First-principles data

The (110) surface of L10 NiZn (P4/mmm) (5.8 Å film) was studied in GGA-PBE, where its surface energy equals 1.6 J/m2.